Calculated properties

r2SCAN predicts that PbMgSeTe (space group P3m1) has an enthalpy of formation of -0.77 eV atom⁻¹.
PBE gives GeSi5C5Sn (space group #156) (+0.5% (0001) biaxial strain) an atomic volume of 12.9 Å^3/atom.
PBEsol gives TiV2NbO8 (space group #47) an atomic volume of 10.4 Å^3/atom.
SevenNet-0 (machine-learned potential) gives VMoSi4 (space group C2/m) a B0 of 201 GPa.
PBEsol gives InGa2P3 (space group #119) an atomic volume of 21.8 Å^3/atom.
PBEsol gives Nb3TiO8 (space group #10) (+1.5% [001] uniaxial strain, lateral dimensions fixed) an electronic DOS in a window of about ±0.4 eV centered on the Fermi energy of 0.467 states/eV per atom, a strain energy of 2.306 meV per atom and a stress along the uniaxial loading direction (positive for tension) of 4.706 GPa.
r2SCAN predicts that TaVS2Se2 (space group #156) (under an applied pressure of 1.5 GPa) has an electronic DOS in a window of about ±0.2 eV centered on the Fermi energy of 0.431 states/eV per atom, a spin polarization around the Fermi energy of 10.85 % and a largest atomic spin magnetic moment of 1.026 μB.
PBE predicts that AlTaO4 (space group #36) (-1.5% [001] uniaxial strain) has a maximum first-shell bond length around oxygen of 2.013 Å and an average Poisson strain of 0.327 %.
LDA predicts that Sr2ZrRuO6 (space group P4/mmm) (remark: doubtful: it includes the strain energy of another functional's geometry) has an enthalpy of formation of -3.00 eV atom⁻¹.
PBEsol predicts that ilmenite-type MnGeO3 (space group #148) (under an applied pressure of 20 GPa) has an effective mass of electrons of 0.36 m_0.
AM05 predicts that Fe3Ni3AlSb (space group #38) (remark: doubtful: it includes the strain energy of another functional's geometry) has an enthalpy of formation of -0.12 eV atom⁻¹.
LDA gives Zn2SeTe (space group #160) a GH of 28.19 GPa, a modulus of elasticity (Hill average) of 73.39 GPa, a C11 of 105.2 GPa, a C12 of 41.93 GPa and a C13 of 36.74 GPa.